We ran the Wannier-Mott model (on r2SCAN's masses and permittivity) on ThOS (P4/nmm) (remark: by the Wannier-Mott model) and found that its computed exciton binding energy E_b accounted for in the optical band gap is 0.07 eV.

When NaBaP (P-62m) is calculated with the Wannier-Mott model (on r2SCAN's masses and permittivity) (remark: by the Wannier-Mott model), the computed exciton binding energy E_b accounted for in the optical band gap is 0.05 eV.